First-principles data

Within PBEsol, Bi2MnFeO6 in R3 (+1% (0001) biaxial strain) is found to have a net spin moment of 0.7 μB/atom. Within PBE, MgCdSe2 in R3m is found to have a theoretical band gap E_g of 1.3 eV. A free-standing 2D crystal of ordered Hf0.5Zr0.5SeTe0.75S0.25 (ε = +2% along the shortest lattice translation, zero transverse strain) was studied in PBEsol, where its E_strained − E_unstrained equals 2.936 meV atom⁻¹ and its uniaxial stress as force per unit width (positive for tension) equals 1.164 N/m. Within PET-OMat-S (machine-learned potential), Al7N2P3As2 in Imm2 is found to have a volume of 18 Å³ per atom.